{"compound": "β-Si3N4 (0001) surface without adsorbates", "system": "Cl atom (bonded to Si of the surface) of reacted SiMe3Cl (split into C3H8Si (on N and Si), H (on N) and Cl (on Si)), 0.67 nm⁻² coverage", "method": "r²SCAN ΔSCF on r²SCAN+rVV10 geometries", "remark": "not checked against measurements; the surface is metastable, as it has a lower form; other products may be lower", "Cl 2p3/2 binding energy minus that of Cl bonded to Si in gaseous SiMe3Cl [eV]": -0.55, "initial-state part of the Cl 2p3/2 shift (relative to Cl bonded to Si in gaseous SiMe3Cl) [eV]": 0.73, "final-state (screening) part of the Cl 2p3/2 shift (relative to Cl bonded to Si in gaseous SiMe3Cl) [eV]": -1.28}
{"compound": "OH-terminated m-HfO2(-111) (terminal OH: 2.3 nm⁻², bridging OH: 2.3 nm⁻²)", "system": "Cl atom (bonded to Ta, and to Hf of the surface; Cl-Ta 2.48 Å, Cl-surface Hf 2.62 Å) of intact adsorbed TaCl5, 0.76 nm⁻² coverage", "method": "HSE06 ΔSCF on r²SCAN+rVV10 geometries", "remark": "not checked against measurements; a bond of the surface opens", "Cl 2p3/2 core-electron binding energy shift (ΔCEBE) from Cl attached to Ta by a bond of 2.27 Å in gaseous TaCl5 [eV]": -2.00}
{"compound": "hydroxylated α-Al2O3(0001), with 15.3 bridging OH per nm²", "system": "Cl atom (in Cl4Ta; bonded to Ta; accepting an H bond from O; one of 4 alike) of the adsorbed product of the step O-H* + TaCl5 → O-TaCl4* + HCl, coverage 0.73 per nm²", "method": "HSE06 ΔSCF on r²SCAN+rVV10 geometries", "remark": "not checked against measurements; the product may have lower forms", "Cl 2p3/2 core-level shift vs. the mean of the non-equivalent Ta-bonded Cl sites in gaseous TaCl5 [eV]": -3.54}
{"compound": "clean Si-Co-Si trilayer-terminated CoSi2(111)", "system": "Cl atom (in Cl3Ti; bonded to Ti, and to Si of the surface; one of 2 alike) of reacted TiCl4 (split into Cl3Ti (on Co and Si) and Cl (on Co and Si)), 0.91 nm⁻² coverage", "method": "RPBE ΔSCF on r²SCAN+rVV10 geometries", "remark": "not checked against measurements; other products may be lower", "Cl 2p3/2 CLS vs. Ti-bonded Cl in gas-phase TiCl4 (WF of the adsorbate-free surface added) [eV]": -2.14}